Calculated properties

Within r2SCAN+rVV10, the reaction Ge-Ge + HF → Ge-F + H-Ge of one molecule with one Ge-Ge bond in amorphous GeSe (at one 2.59 Å bond picked for a low transition state, with the attacked Ge bonded to 2 Se and 1 Ge, and the leaving Ge to 3 Se and 1 Ge at angles of 107°, 116° and 122° to the bond, at the transition state) (remark: a learned potential made the glass) is found to have an imaginary-mode wavenumber with the rest of the host held rigid of 228 cm⁻¹, a separation between the attacked Ge and the departing Ge of 4.35 Å, an internuclear distance r between the attacked germanium and the fluorine of the attacking molecule of 2.43 Å, a r(F_mol···H_transferred) of 0.95 Å and a distance between the leaving Ge and the transferred H of 2.78 Å. The reaction Si-O + H2 → Si-H + H-O of one molecule with one Si-O bond in borosilicate glass with an atomic ratio B:Si = 4:15 (modeled as Si₃₀B₈O₇₂) (at one 1.62 Å bond picked for a low transition state, with the attacked Si bonded to 4 O, and the leaving O to 1 B and 1 Si at an angle of 136° to the bond, at the transition state) was studied in r2SCAN+rVV10 (remark: the glass is a bond-switching model), where its imaginary-mode wavenumber with the rest of the host held rigid equals 1038 cm⁻¹, its Si(attacked)–O(leaving) distance equals 1.85 Å, its distance from the molecule-derived attacking H to the attacked Si site equals 1.66 Å, its distance between the attacking H of the molecule and the transferred H equals 1.14 Å and its distance between the leaving O and the transferred H equals 1.13 Å. Within r2SCAN+rVV10, the reaction B-O + CH3OH → B-OCH3 + H-O of one molecule with one B-O bond in amorphous Si₂₈B₆P₄O₇₅ (BPSG, 3 B : 2 P : 14 Si) (at the saddle point for cleavage of one representative 1.36 Å bond between the attacked B, bound to 3 O, and the leaving O, bridging 1 B and 1 Si at 124°) (remark: the glass is a bond-switching model) is found to have an imaginary-mode wavenumber with the rest of the host held rigid of 939 cm⁻¹, a B(attacked)–O(leaving) distance of 1.64 Å, an internuclear distance r between the attacked boron and the oxygen of the attacking molecule of 1.56 Å, a r(O_mol···H_transferred) of 1.29 Å and a distance between the leaving O and the transferred H of 1.15 Å. Within r2SCAN+rVV10, the reaction Sr-O + H2 → Sr-H + H-O of one molecule with one Sr-O bond in SrTiO₃ with an amorphous structure (saddle-point configuration, typical Sr–O bond 2.59 Å, attacked Sr with 7 O, leaving O bonded to 1 Ti and 3 Sr, angles to the bond 89°, 97° and 110°) (remark: a learned potential made the glass; other bonds change too; reducing the cations instead may be far more favourable; the attacked bond doesn't fully break) is found to have an imaginary-mode wavenumber with the rest of the host held rigid of 168 cm⁻¹, a Sr(attacked)–O(leaving) distance of 2.74 Å, a distance from the molecule-derived attacking H to the attacked Sr site of 2.67 Å, a distance between the attacking H of the molecule and the transferred H of 1.13 Å and a distance between the leaving O and the transferred H of 1.14 Å. The reaction Si-O + HCl → Si-Cl + H-O of one molecule with one Si-O bond in Si₄O₅N₂ with an amorphous structure (transition state of attack on Si bonded to 3 O and 1 N at one representative 1.64 Å bond, displacing O bonded to 2 Si at 117° to that bond) was studied in r2SCAN+rVV10 (remark: a learned potential made the glass), where its imaginary-mode wavenumber with the rest of the host held rigid equals 22 cm⁻¹, its Si(attacked)–O(leaving) distance equals 1.80 Å, its internuclear distance r between the attacked silicon and the chlorine of the attacking molecule equals 2.67 Å, its r(Cl_mol···H_transferred) equals 1.62 Å and its distance between the leaving O and the transferred H equals 1.10 Å.